DFT results

| compound | symmetry | functional | result |
|---|---|---|---|
| CsAcMo2O8 | I-4 | r²SCAN | D_calc 5.53 g/cc; ΔE vs. competing phases 41 meV/atom; cohesive energy 5.77 eV per atom |
| aragonite-type barium carbonate | - | r2SCAN+rVV10 | computed band-gap energy 4.92 eV |
| SmFe2B2 | Fddd, orthorhombic | r²SCAN | formation energy -0.23 eV per atom |
| rubidium hexafluoroplumbate(IV) (Rb2PbF6) | P-3m1, trigonal | r²SCAN | cell volume per atom 17.5 Å^3/atom |